Calculated properties

Formula & System & Functional & Remark & Infrared intensity gained (per cell, as that of one line of the same height) [km/mol] \\
\hline
hydroxylated MgO(111), with 13.1 bridging OH per nm² & gain peak (mostly the O-H stretch of hydrogen-bonded OH bonded to three Mg; the lower in wavenumber of 2 such) in the infrared difference spectrum (after less before, reacting groups only, field normal to the surface, 20 cm-1 line width) of the step O-H* + Hf(NMe2)4 → O-Hf(NMe2)3* + HNMe2, 0.9 nm² cell & r²SCAN+rVV10 & not checked against measurements; the product may have lower forms & 160 \\
GaN(10-10) passivated with one NH2 group on every outermost Ga and one H atom on every outermost N & gain peak (mostly the N-H stretch of weakly hydrogen-bonded NH bonded to three Ga) in the infrared difference spectrum (after less before, reacting groups only, field normal to the surface, 20 cm-1 line width) of the step N-H* + HfCl4 → N-HfCl3* + HCl, 1.0 nm² cell & r²SCAN+rVV10 & not checked against measurements; the product may have lower forms & 29 \\
otherwise H-passivated (110) surface of Ge & gain peak (mostly the Ge-H stretch of GeH bonded to three Ge; the higher in wavenumber of 2 such) in the infrared difference spectrum (after less before, reacting groups only, field normal to the surface, 20 cm-1 line width) of the step H2S(g) → SH* + H* (at two bonded surface atoms (bare Ge and bare Ge)), 1.4 nm² cell & r²SCAN+rVV10 & not checked against measurements; the product may have lower forms & 10 \\
α-cristobalite SiO2(101) slab bearing 4.9 single silanols (≡Si-OH) per square nanometer of surface & gain peak (mostly the symmetric N-C stretch of CH3 bonded to N) in the infrared difference spectrum (after less before, reacting groups only, field normal to the surface, 20 cm-1 line width) of the step Mg-O-H* + Hf(NMe2)4 → Mg-O-Hf(NMe2)3* + HNMe2 (earlier: MgCp2 binds at O-H and loses Cp as CpH, then H2O replaces the grafted group's Cp with OH, releasing CpH), 1.6 nm² cell & r²SCAN+rVV10 & not checked against measurements; other bonds also changed, which the equation doesn't show; the product may have lower forms & 26 \\